crystal & symmetry & system & functional & remark & E$_{surf}$ [J m-2] \\
\hline
Ba$_2$SrMgTa$_2$O$_9$ & P$\bar{3}$m1 & (01$\bar{1}$2) surface plane & r2SCAN & - & 1.1 \\
Y$_5$Os$_4$Ge$_{10}$ & P4/mbm & (310) surface plane & r2SCAN & - & 1.4 \\
Li$_2$MgZnAs$_2$ & I$\bar{4}$2d & (110) surface plane & r2SCAN & - & 0.7 \\
Fe$_2$VAl & Fm$\bar{3}$m & (100) surface plane, no spin & r2SCAN & may be polar & 3.9 \\
Li$_{10}$Mg$_3$Zn$_7$N$_{10}$ & Pmn2$_1$ & (100) surface plane & r2SCAN & - & 1.3 \\
BaO & F$\bar{4}$3m & (211) surface plane & r2SCAN & - & 0.6 \\
As16 Ba15 Eu1 Sr8(001) slab & #1 & - & r2SCAN & - & 0.4 \\
Mo$_2$NiRu & Pmmn & (010) surface plane, no spin & r2SCAN & - & 2.6 \\
YHfRe$_3$Os & P6$_3$mc & (11$\bar{2}$3) surface plane & r2SCAN & - & 2.8 \\
CuI & Pnma & (100) surface plane & r2SCAN+rVV10 & - & 0.3 \\
B33 HfNi & Cmcm & (111) surface plane, no spin & r2SCAN & - & 2.0 \\
Ba$_2$CaH$_6$ & Fm$\bar{3}$m & (110) surface plane & r2SCAN & perhaps lowered by a distortion & 0.1 \\
D019 Fe3Sn & P63/mmc & (21-30) surface & r2SCAN & - & 1.4 \\
TaB & Cmcm & (130) surface & PBEsol & - & 3.9 \\
La$_{23}$TcO$_{24}$(O$_2$)$_{12}$ & Pm & (021) surface plane & r2SCAN & - & 0.6 \\
B20 RuGe & P213 & (201) surface & r2SCAN & - & 1.9 \\
Li$_2$SrBr$_4$ & C2/m & (40$\bar{1}$) surface plane & r2SCAN & - & 0.2 \\
Ag3ScSb2S6 & R3 & (10-11) surface & r2SCAN+rVV10 & - & 0.4 \\
cubic Laves phase ScCo$_2$ & - & (100) surface plane & r2SCAN & - & 2.1 \\
Rh$_2$TiSn & I4/mmm & (114) surface plane & PBEsol & - & 2.0 \\
Ti$_2$Te$_3$S & Pm & (100) surface plane & r2SCAN+rVV10 & - & 0.2 \\
Na$_7$O$_2$(PO$_4$) & Pna2$_1$ & (100) surface plane, another cut & PBEsol & - & 0.5 \\
ScAsS & P4/nmm & (001) surface plane & r2SCAN & - & 0.6 \\
Zn$_3$Se$_2$S & P3m1 & (11$\bar{2}$0) surface plane & r2SCAN+rVV10 & - & 0.6 \\
Lu$_6$Sc$_5$AlO$_{18}$ & Cm & (001) surface plane & r2SCAN & - & 1.4 \\
KCdZn2(BO3)2F & P-31c & (0001) surface, another cut & r2SCAN & - & 0.5 \\
HfGa2Al & P-3m1 & (0001) surface & r2SCAN & - & 0.7 \\
LiZrTiTaC$_2$S$_2$ & R$\bar{3}$m & (0001) surface plane & r2SCAN & - & 0.7 \\
ErCl$_2$ & P6$_3$/mmc & (0001) surface plane & r2SCAN+D4 & - & 0.1 \\
WGaB & Cmcm & (010) surface plane & r2SCAN & - & 1.4 \\
CuSc$_2$Hf$_2$N$_5$ & R$\bar{3}$m & (0001) surface plane & r2SCAN & - & 1.4 \\
Mo$_2$ReAl & Fm$\bar{3}$m & (210) surface plane & r2SCAN & - & 2.7 \\